| formula | system | method | remark | binding energy to the surface (negative if bound) [eV] |
|---|---|---|---|---|
| octafluorocyclobutane adsorbed on bare InP(110) | coverage 0.68 per nm², intact | RPBE-D3//r2SCAN+rVV10 | the same calculation in r2SCAN+rVV10 missed its lab check | -0.19 |
| acetylacetone (enol) adsorbed on bare monoclinic ZrO2(001) | intact molecule, surface coverage 0.93 nm^-2 | ωB97M-V//r2SCAN+rVV10 | the surface is metastable, as it has a lower form; at best metastable, as a reacted form is lower in r2SCAN+rVV10; a bond of the surface opens | -3.17 |